Q: What does r²SCAN give for diffusion of the pair of substitutional Sb and a vacancy on Si sites along the (113) twin boundary in C54 TiSi2 (with a the shortest axis and c the longest) (remark: not checked against measurements)?
A: The segregation energy relative to the same defect in bulk TiSi₂ (negative = favourable) is -2.54 eV.